crystal, symmetry, case, theory, remark, result
Hf2ZrSe6, #12, "nanosheet, 2-layer-thick film", PBE+D3(BJ), -, avg. NN distance r_NN 2.673 angstrom; thickness excluding van der Waals radii 9.272 angstrom; mean layer spacing 6.088 angstrom
Sr3CrN3, #176, "(0001) surface, 10.5 Å slab", GGA-PBE, doubtful, avg. NN distance r_NN 2.113 angstrom; film thickness (nucleus to nucleus) 7.830 angstrom; shortest interatomic distance d_min 1.726 angstrom
NbW, #67, "(010) surface, 9.1 Å slab", GGA-PBE, -, avg. NN distance r_NN 2.744 angstrom; film thickness (nucleus to nucleus) 6.891 angstrom; shortest interatomic distance d_min 2.700 angstrom
rock-salt calcium selenide, -, "(001) surface, 11.8 Å slab", GGA-PBEsol, -, avg. NN distance r_NN 2.901 angstrom; film thickness (nucleus to nucleus) 8.905 angstrom; shortest interatomic distance d_min 2.867 angstrom
LaY, #166, "(10-10) surface, 4.2 Å slab", GGA-PBE, -, avg. NN distance r_NN 3.478 angstrom; film thickness (nucleus to nucleus) 2.894 angstrom; shortest interatomic distance d_min 3.316 angstrom
TaRu2Al, #123, "(110) surface, 6.5 Å slab", GGA-PBEsol, -, avg. NN distance r_NN 2.590 angstrom; film thickness (nucleus to nucleus) 4.596 angstrom; shortest interatomic distance d_min 2.523 angstrom
InGa2AlSb4, #156, "(11-20) surface, 11.0 Å slab", GGA-PBEsol, -, avg. NN distance r_NN 2.662 angstrom; film thickness (nucleus to nucleus) 9.730 angstrom; shortest interatomic distance d_min 2.603 angstrom
YRuBi, #216, "(110) surface, 9.4 Å slab", GGA-PBE, -, avg. NN distance r_NN 2.729 angstrom; film thickness (nucleus to nucleus) 6.978 angstrom; shortest interatomic distance d_min 2.687 angstrom
LaNiZn, P-62m, "(10-10) surface, 18.5 Å film", GGA-PBEsol, -, avg. NN distance r_NN 2.677 angstrom; film thickness (nucleus to nucleus) 17.18 angstrom; shortest interatomic distance d_min 2.498 angstrom
Bi2Sb2SeTe5, #6, "nanosheet, 1 monolayer", PBE+D3(BJ), -, avg. NN distance r_NN 3.024 angstrom; thickness excluding van der Waals radii 7.494 angstrom; lattice constant a 4.254 angstrom; lattice constant b 7.363 angstrom
matlockite-type SrFBr, #129, "(100) surface, 4.2 Å slab", r²SCAN, -, avg. NN distance r_NN 2.648 angstrom; film thickness (nucleus to nucleus) 3.415 angstrom; shortest interatomic distance d_min 2.429 angstrom
ZrGeTe, #129, "(100) surface, 9.6 Å slab", GGA-PBE, -, avg. NN distance r_NN 2.846 angstrom; film thickness (nucleus to nucleus) 8.120 angstrom; shortest interatomic distance d_min 2.707 angstrom
Hf4N3, #139, "(100) surface, 9.0 Å slab", r²SCAN, -, avg. NN distance r_NN 2.200 angstrom; film thickness (nucleus to nucleus) 6.976 angstrom; shortest interatomic distance d_min 2.140 angstrom
AgCrTe2, #164, "(11-20) surface, 4.2 Å slab", GGA-PBEsol, -, avg. NN distance r_NN 2.684 angstrom; film thickness (nucleus to nucleus) 2.757 angstrom; shortest interatomic distance d_min 2.634 angstrom
ordered Hf0.5Ti0.5C, #123, "(110) surface, 4.5 Å slab", GGA-PBEsol, -, avg. NN distance r_NN 2.131 angstrom; film thickness (nucleus to nucleus) 2.251 angstrom; shortest interatomic distance d_min 2.026 angstrom
ordered AlSe0.5S0.5, #31, "(100) surface, 3.7 Å slab", GGA-PBE, -, avg. NN distance r_NN 2.286 angstrom; film thickness (nucleus to nucleus) 2.523 angstrom; shortest interatomic distance d_min 2.214 angstrom
Bi2InSbTe6, #8, "nanosheet, 1 monolayer", PBE+D3(BJ), -, avg. NN distance r_NN 3.005 angstrom; thickness excluding van der Waals radii 7.476 angstrom; lattice constant a 4.303 angstrom; lattice constant b 7.432 angstrom
dicalcium nitride (Ca2N), -, "slab model of the (11-20) surface, thickness ~9 Å, Ba replacing the outermost Ca atoms", GGA-PBEsol, -, avg. NN distance r_NN 2.345 angstrom; thickness excluding van der Waals radii 7.744 angstrom; nearest-neighbor distance between a substituted site and the rest of the film 2.389 angstrom
Ge4H, -, "nanosheet, outermost H replaced by Br", GGA-PBEsol, -, avg. NN distance r_NN 2.401 angstrom; thickness excluding van der Waals radii 15.26 angstrom; nearest-neighbor distance between a substituted site and the rest of the film 2.319 angstrom
ullmannite-type PdSbS, #198, "(001) surface, 12.5 Å slab", GGA-PBE, -, avg. NN distance r_NN 2.508 angstrom; film thickness (nucleus to nucleus) 10.95 angstrom; shortest interatomic distance d_min 2.463 angstrom
In, Im-3m, "(110) surface, 10.5 Å film", GGA-PBEsol, -, avg. NN distance r_NN 3.155 angstrom; film thickness (nucleus to nucleus) 7.675 angstrom; shortest interatomic distance d_min 3.128 angstrom
FeCoB2, I-4m2, "(100) surface, 4.4 Å film", GGA-PBEsol, -, avg. NN distance r_NN 1.917 angstrom; film thickness (nucleus to nucleus) 2.865 angstrom; shortest interatomic distance d_min 1.778 angstrom
lithium gallium telluride (LiGaTe2), #160, "(11-20) surface, 4.3 Å slab", GGA-PBEsol, -, avg. NN distance r_NN 2.554 angstrom; film thickness (nucleus to nucleus) 3.183 angstrom; shortest interatomic distance d_min 2.480 angstrom
CoFe, Cmmm, "(010) surface, 4.0 Å film", GGA-PBEsol, -, avg. NN distance r_NN 2.364 angstrom; film thickness (nucleus to nucleus) 2.048 angstrom; shortest interatomic distance d_min 2.306 angstrom
WMoC, #14, "(001) surface, 9.1 Å slab", GGA-PBE, -, avg. NN distance r_NN 2.085 angstrom; film thickness (nucleus to nucleus) 7.718 angstrom; shortest interatomic distance d_min 2.037 angstrom
Si3AsP2, -, nanosheet, GGA-PBEsol, -, avg. NN distance r_NN 2.290 angstrom; thickness excluding van der Waals radii 4.832 angstrom; mean P–neighbor distance (3 nearest neighbors) 2.282 angstrom; mean As–neighbor distance (3 nearest neighbors) 2.375 angstrom
ordered Sc0.8In0.2N, #87, "(001) surface, 4.5 Å slab", GGA-PBEsol, -, avg. NN distance r_NN 2.149 angstrom; film thickness (nucleus to nucleus) 2.508 angstrom; shortest interatomic distance d_min 2.119 angstrom
In3PAsSb, #44, "(010) surface, 8.9 Å slab", r²SCAN, -, avg. NN distance r_NN 2.621 angstrom; film thickness (nucleus to nucleus) 7.230 angstrom; shortest interatomic distance d_min 2.530 angstrom
AgNiAl, #107, "(110) surface, 4.2 Å slab", GGA-PBE, -, avg. NN distance r_NN 2.457 angstrom; film thickness (nucleus to nucleus) 2.373 angstrom; shortest interatomic distance d_min 2.346 angstrom
Ni3In2Bi2, #12, "(001) surface, 15.4 Å slab", r²SCAN, -, avg. NN distance r_NN 2.597 angstrom; film thickness (nucleus to nucleus) 13.23 angstrom; shortest interatomic distance d_min 2.568 angstrom
ordered Ge0.5Si0.5O2, #5, -, GGA-PBE, doubtful, avg. NN distance r_NN 1.695 angstrom; mean Ge–neighbor distance (4 nearest neighbors) 1.778 angstrom
dinickel boride (Ni2B), #140, "(101) surface, 4.8 Å slab", GGA-PBEsol, -, avg. NN distance r_NN 2.031 angstrom; film thickness (nucleus to nucleus) 3.493 angstrom; shortest interatomic distance d_min 2.025 angstrom